DFT results

orthorhombic BeCdSeTe in Pmm2, orthorhombic, +1% biaxial strain parallel to (100) by HSE06 -> calculated smallest direct gap 1.671 eV, energy relative to the unstrained cell 1.726 meV/atom, mean in-plane stress, positive in tension 1.097 GPa